| Formula | Space group | Theory | Result |
|---|---|---|---|
| orthorhombic OsSbP | #31 | r2SCAN | density 10.50 g/cm3 |
| trigonal VMo₂N₃ | #156 | r2SCAN | shear elastic modulus 246 GPa; E 602 GPa |